Computed values

1. BiSr2LiTe (P4/nmm, tetragonal): vdW-DF3-opt2 density 5.38 g/cm³
2. AlFeSr2O5 (Ima2, orthorhombic): r2SCAN+U density 4.75 g/cm³, energy above competing phases 3 meV/atom
3. TiZr2N4 (Pnma, orthorhombic): DFT-r2SCAN theoretical least direct gap 1.78 eV
4. AuTlSe2 (P4/mbm, tetragonal): optB86b-vdW density 8.66 g/cm³, energy above competing phases -11 meV/atom, states at Fermi level 0.09 per eV per atom
5. HgGeSb2 (I-42d): r2SCAN+rVV10 shear modulus 24 GPa, Young's modulus 61 GPa
6. Ti3Os2O10 (P42/mnm): r2SCAN+U volume 10.6 Å³ per atom
7. GaMnMg2LaP4 (P3, trigonal): r2SCAN+rVV10 net moment 0.00 μB per atom
8. AuCu3Cs4Te14Se2 (P1, triclinic): r2SCAN+rVV10 shear modulus 11 GPa, Young's modulus 29 GPa
9. Gd2VO5 (Cm): r2SCAN+U net moment 0.12 μB per atom
10. Bi3AlInCu3 (P3m1, trigonal): r2SCAN+rVV10 density 8.86 g/cm³, energy above competing phases 302 meV/atom, cohesive energy 3.11 eV/atom, states at Fermi level 0.43 per eV per atom
11. Ir2InO6 (P21/m, monoclinic): DFT-HSE06 theoretical band gap 0.63 eV
12. NiAs-type MnSe: DFT-r2SCAN energy of formation -0.93 eV per atom [lab value: MnSe (Fm-3m): formation enthalpy = -172 kJ/mol]
13. Co5Y2LuCa2C5 (P42/mmc, tetragonal): DFT-r2SCAN volume 15.4 Å³ per atom
14. Mn2TiK3P3S (Cm, monoclinic): DFT-HSE06 theoretical least direct gap 1.64 eV
15. CdNaP (P4/nmm, tetragonal): DFT-r2SCAN density 4.17 g/cm³, energy above competing phases 39 meV/atom, cohesive energy 2.26 eV/atom
16. Nb2SiO7 (P21, monoclinic): r2SCAN+rVV10 energy of formation -2.94 eV per atom
17. Zn4CdNi3(110) surface (I-42m, tetragonal), no spin: r2SCAN+rVV10 (remark: perhaps lowered by a distortion) surface energy 0.38 J/m²
18. MoLi3O5 (R-3m, rhombohedral): derived from DFT (r2SCAN) band gap of the r2SCAN run from which G0W0 starts 2.31 eV
19. GaBa4LiSb4 (Pban, orthorhombic): r2SCAN+rVV10 net moment 0.00 μB per atom
20. stannite HgCu2SiTe4 (I-42m, tetragonal): r2SCANh volume 27.9 Å³ per atom
21. AlMn2AgTe4(114) surface (P-4m2, tetragonal): r2SCAN+rVV10 surface energy 0.56 J/m²
22. WZrCaN4 (P-1, triclinic): DFT-r2SCAN net moment 0.00 μB per atom
23. MoFeSi (Ama2): DFT-r2SCAN density 8.08 g/cm³, cohesive energy 5.32 eV/atom, states at Fermi level 0.557 per eV per atom
24. Hf3YN5 (C2/m, monoclinic): DFT-r2SCAN density 10.14 g/cm³, energy above competing phases -11 meV/atom, cohesive energy 7.16 eV/atom, states at Fermi level 0.01 per eV per atom
25. Zn3O5C (C2, monoclinic): r2SCAN+rVV10 volume 10.4 Å³ per atom
26. Hf3O4 (P21, monoclinic): DFT-r2SCAN energy of formation -3.19 eV per atom
27. Hf2NiO6 (I4/mmm, tetragonal): r2SCAN+U energy of formation -2.50 eV per atom
28. RaBaGe (F-43m): DFT-r2SCAN density 5.38 g/cm³, cohesive energy 2.98 eV/atom
29. AlScMgS4 (Pnma, orthorhombic), no spin: r2SCAN+rVV10 volume 20.5 Å³ per atom
30. RhCd3O6 (Ia-3, cubic): DFT-r2SCAN bulk modulus 140 GPa
31. Na2Mg6C7O21 (P321, trigonal): DFT-HSE06 volume 9.7 Å³ per atom
32. V2CN4(10-1) surface (C2/m, monoclinic): DFT-r2SCAN surface energy 0.32 J/m²